Computed values

BiSb₃STe₅ [Pm], +1.2% uniaxial strain along [001] by HSE06+D3(BJ) -> calculated electronic band gap 0.59 eV
LiNb₃O₈ [C2/c] by r2SCAN meta-GGA -> wavenumber of the lowest-lying optical phonon at the Brillouin zone centre (negative if imaginary) 67.65 cm^-1
ordered CuIn₀.₅Al₀.₅Se₂ [I4̄], -0.75% biaxial strain in the (001) plane by DFT (PBEsol) -> strain-induced change in total energy 0.573 meV/atom, average in-plane stress (tensile positive) -0.544 GPa
MgZn4 [I4/m] by DFT (PBEsol) -> ρ(300 K) 9.0 μΩ-cm
SrIrGe₃ [Fmm2] by r2SCAN+SOC -> mean atomic volume 20.3 Å³/atom
Co₄Ga₃Ge [P4/mmm], +1% uniaxial strain along [110] by HSE12s -> DOS within ~0.2 eV of EF 0.351 states/eV per atom, spin polarization ratio near the Fermi energy -41.17 %, largest local spin magnetic moment μ_spin 2.004 Bohr magnetons, strain-induced change in total energy -0.286 meV/atom, axial stress under uniaxial loading (tensile positive) 0.029 GPa
Hf2Se4BrCl3 [P1] by vdW-DF-cx (remark: doubtful: it includes the strain energy of another functional's geometry) -> mixing energy relative to HfSe₂Cl₂ and HfSe₂Br₂ in the P1̄ structure 1.131 meV/atom
TaRuIrAl [Pmmm] by LAK -> mean atomic volume 15.2 Å³/atom
TaS₂ [R3̄m], -0.8% biaxial strain in the (0001) plane by r2SCAN+rVV10 -> DOS within ~0.2 eV of EF 0.478 states/eV per atom, average band velocity magnitude at EF 5.486 10⁵ m/s, strain-induced change in total energy 1.700 meV/atom, average in-plane stress (tensile positive) -1.720 GPa
tetragonal BaO₂, +1.5% shear strain between [001] and [110] by HSE06 hybrid DFT -> calculated electronic band gap 3.80 eV
ordered PbSe₀.₈Te₀.₂ [R3̄m], +2% biaxial strain in the (0001) plane, other dimensions held by r2SCAN meta-GGA -> calculated minimum vertical band gap 0.839 eV
TiReSn₂S₈ [C2/m] by HSEsol+SOC -> DOS within ~0.4 eV of EF 0.286 states/eV per atom
HfRuCu₄ [F4̄3m] by SOGGA11 -> mean atomic volume 14.2 Å³/atom
VTa2NbC4 [P4/mmm] by r2SCAN+rVV10 (remark: doubtful: it includes the strain energy of another functional's geometry) -> E_f -0.63 eV atom⁻¹
ordered Mg₀.₅Hg₀.₂₅Zn₀.₂₅Te [Pmm2], on the lattice of Cd2HgZnTe4 by HSE06 hybrid DFT -> average distance from each atom to its closest neighbor 2.758 Å, ⟨d⟩ from the Mg site to its 4 NNs 2.812 Å
AlBP₂ [R3m], at 2 GPa by mBEEF -> mean atomic volume 15.6 Å³/atom
ZnNi₂AuN [P4/mmm], on the lattice of MgNi2AuN by r2SCAN+rVV10 -> DOS within ~0.2 eV of EF 0.581 states/eV per atom, largest local spin magnetic moment μ_spin 0.000 Bohr magnetons
NiWO₄ [P1̄] by HSE06 hybrid DFT (remark: not the ground state) -> wavenumber of the lowest-lying optical phonon at the Brillouin zone centre (negative if imaginary) 95.67 cm^-1
ordered Mg₀.₁₂₅Zn₀.₈₇₅O [P3m1], +3% biaxial strain in the (0001) plane, other dimensions held by MACE-MPA-0 (machine-learned potential) -> strain-induced change in total energy 18.89 meV/atom, average in-plane stress (tensile positive) 7.553 GPa
Ti₃MoIr₂ [Cmmm], +1% biaxial strain in the (001) plane by r2SCAN meta-GGA (remark: without LO-TO splitting) -> highest Γ-point phonon frequency 292 cm^-1
TiAu₄ [I4/mmm] by DFT (PBEsol) -> c33 182.8 GPa, c44 67.18 GPa, isotropic Poisson ratio (VRH) 0.392, isotropic aggregate VP 3.570 km/s, transverse sound velocity vt of the polycrystalline aggregate 1.505 km/s, Debye temperature derived from elastic moduli 193.7 K
MgLi₂SnSSe₃ [Cm] by DFT (PBEsol) (remark: without LO-TO splitting) -> highest Γ-point phonon frequency 376 cm^-1
Ca10CuAg [I4/mmm], +1.2% biaxial strain in the (110) plane by PET-OMat-S (machine-learned potential) -> mean atomic volume 36.5 Å³/atom
Au₃Ag [Pmm2], at 1.5 GPa by r2SCAN-L -> mean atomic volume 17.8 Å³/atom